Task: estimate the r2SCAN result for Au on Si's site in alpha-Si3N4 (space group P31c) (on the 6c site with 4 N neighbours at a mean 1.74 Å) (remark: this charge state isn't settled).
Answer: shortest Au–N bond length, q = +1 1.90 Å, off-centre displacement of the Au atom at charge +1 0.35 Å, shortest Au–N bond length, q = -1 1.98 Å and off-centre displacement of the Au atom at charge -1 0.41 Å

Task: estimate the transition-state theory with Eckart tunneling on r2SCAN-D4//ωB97X-D3(BJ) result for the reaction of WF6 with Si2Cl6 to form W(SiCl3)F5 and SiCl3F in the gas phase (remark: not checked against measurements).
Answer: log₁₀[k_∞(100 °C)/(cm³ molec⁻¹ s⁻¹)] -49.4, log₁₀[k_∞(200 °C)/(cm³ molec⁻¹ s⁻¹)] -42.2, log₁₀[k_∞(300 °C)/(cm³ molec⁻¹ s⁻¹)] -37.5 and log₁₀[k_∞(400 °C)/(cm³ molec⁻¹ s⁻¹)] -34.1

Q: What does r2SCAN on HSE06 geometries give for a substitutional In impurity at the Hf site complexed with a vacancy on the O sublattice in baddeleyite-type HfO2 (charge +2, spin 1/2, on the O site with 3 Hf at a mean 2.08 Å, about C1 symmetry, nucleus: O with 2 Hf at 2.19 to 2.27 Å, 1 In at 2.20 Å and 1 O at 2.50 Å, with the most spin)?
A: The ¹⁷O quadrupole coupling constant is -10.7 MHz and the spin-up minus spin-down electron count in the atom's Voronoi cell is 0.668 electrons.

Q: What does PBEsol give for tetragonal P42/nmc ZrO2 with Gd and Nb substituting 6.25% and 6.25% of the cations, respectively (0 GPa, Zr28Gd2Nb2O64 quasirandom supercell, single configuration) (remark: the same calculation in r2SCAN+rVV10 missed its lab check)?
A: The tr(ε^S)/3 (static, relative) is 46.9, the smallest eigenvalue of the static ε_r tensor at zero strain change is 22.6, the intermediate principal value of the clamped static dielectric tensor is 52.5 and the maximum principal value of the clamped static dielectric tensor (constant strain) is 65.4.

Q: What does r2SCAN give for an O atom (bonded to 1 In and 3 Zn; 3.68 Å from the defect) at interstitial H (charge +1; as a hydroxyl; nearest metals Zn at 2.2 Å, Zn at 2.3 Å, In at 2.4 Å, Zn at 2.8 Å and In at 2.9 Å) in a-InZnO (In:Zn = 1:1) (remark: such values missed their lab check; a learned potential made the glass)?
A: The ¹⁷O C_Q is 3.34 MHz and the quadrupolar asymmetry is 0.46.

Q: What does RPBE//rev-vdW-DF2 give for Mo(NH2)(CO)5 adsorbed on the Mo/N-terminated (001) surface of β-Mo2N (remark: the same calculation in rev-vdW-DF2 missed its lab check)?
A: The ΔE_f (vs. Mo(s), CH4(g), H2O(g), NH3(g), H2(g)) is 8.81 eV.

Task: estimate the r2SCAN-D4/SMD//B3LYP-D4 with no outer waters result for [Sc(HO2)2(H2O)4]⁺(aq) + HO2⁻(aq) ⇌ [Sc(HO2)3(H2O)3](aq) + H2O (ligand, in any protonation state: peroxide) (remark: the same calculation in ωB97M-V/SMD missed its lab check; the method's mean absolute error on like measurements is 8.8 log units).
Answer: log10 K_assoc at T = 25 °C 11.7

Q: What does LDA give for wurtzite-structure GaN with 41.7% of its cation sites occupied by Sc ((0001) film, in-plane biaxial strain -2%, a single quasi-random Ga28Sc20N48 configuration, best (lowest) unconstrained path found for reversing P in 48 f.u.) (remark: not checked against measurements)?
A: The polarization reversal barrier is 77.7 meV per formula unit.

Q: What does r2SCAN + one-dimensional multiphonon theory with HSE06 coupling give for Li on Ga's site in wurtzite GaN (space group P63mc) (net spin 2 μB at charge 0 and 1 μB at charge -1) (remark: from an extrapolated curve; near or past the s-wave limit, so it only shows fast capture; such values missed their lab check badly, and real capture can be far faster)?
A: The hole trapping cross-section at 300 K, direct multiphonon mechanism, trap charge -1 before capture is 2.6e-13 cm².

Task: estimate the PBEsol on r2SCAN geometries result for slip by [001] on (110) in Nb (space group Im-3m) (remark: not checked against measurements).
Answer: unstable SFE with out-of-plane relaxation only 1458 mJ/m²

Task: estimate the PBEsol on HSE06 geometries result for an interstitial C atom in wurtzite AlN (charge +1, spin 1/2, about Cs symmetry, nucleus: Al with 4 N at 1.86 to 1.90 Å, 4.46 Å from the atom with the most spin, mean of 2 alike) (remark: the isotropic part lacks core polarization).
Answer: ²⁷Al Fermi contact coupling A_iso 8.48 MHz and b(²⁷Al) = (A_∥ − A_iso)/2 0.60 MHz

Task: estimate the r2SCAN ΔSCF on r2SCAN+rVV10 geometries result for a C atom (bonded to 3 H and N; one of 8 alike) of intact adsorbed Mo(NMe2)4 on Ru(0001)-(2×2) with 0.25 ML of O in hcp sites (at a coverage of 0.99/nm²) (remark: not checked against measurements; partly dissociated, with a bond stretched by over 18%).
Answer: core-level C 1s binding-energy shift (relative to C bonded to 3 H and N in gaseous Mo(NMe2)4, after adding the adsorbate-free surface's work function) -0.45 eV, initial-state part of the C 1s shift (relative to C bonded to 3 H and N in gaseous Mo(NMe2)4, after adding the adsorbate-free surface's work function) 1.40 eV and final-state (screening) part of the C 1s shift (relative to C bonded to 3 H and N in gaseous Mo(NMe2)4, after adding the adsorbate-free surface's work function) -1.85 eV

Task: estimate the ωB97M-V/SMD//B3LYP-D4 with 12 explicit outer waters and a learned potential's vibrations result for the aqueous conversion of [Cu(SO4)2(H2O)4]²⁻ (octahedral, doublet, ligand bound by 2 sulfuryl O) to [Cu(SO4)2(H2O)3]²⁻ (square pyramidal, doublet, ligand bound by 2 sulfuryl O) (balanced by liquid water; ligand, in any protonation state: sulfate) (remark: not checked against measurements; unsure by about 10 kJ/mol).
Answer: standard ΔG at 25 °C 9.0 kJ/mol

Q: What does transition-state theory with Eckart tunneling on ωB97M-V//ωB97X-D3(BJ) give for the gas-phase reaction RuCp2 + Si(OH)(NH2)3 → Ru(OSi(NH2)3)Cp + CpH (second reactant: a molecular model of a silanol on nitride; surface modeled: silicon nitride) (remark: not checked against measurements; another of the model's groups binds in the highest saddle, which may lie too low; part of the path wasn't followed, so the barrier may be higher)?
A: The log₁₀[k_∞(100 °C)/(cm³ molec⁻¹ s⁻¹)] is -39.7, the log₁₀[k_∞(200 °C)/(cm³ molec⁻¹ s⁻¹)] is -34.5, the log₁₀[k_∞(300 °C)/(cm³ molec⁻¹ s⁻¹)] is -31.2 and the log₁₀[k_∞(400 °C)/(cm³ molec⁻¹ s⁻¹)] is -28.8.

Task: estimate the r2SCAN+rVV10 result for substitutional Fe on the Mo site in freestanding 2H-MoS2 monolayer.
Answer: equilibrium charge state at midgap 0.00 e

Q: What does LDA give for wurtzite-structure AlN with 16.7% of its cation sites occupied by Lu ((0001) film, +3% biaxial strain, one Al40Lu8N48 SQS) (remark: the same calculation in r2SCAN+rVV10 missed its lab check)?
A: The in-plane optical dielectric constant (perpendicular to c) is 5.02 and the high-frequency dielectric constant parallel to the c axis is 5.25.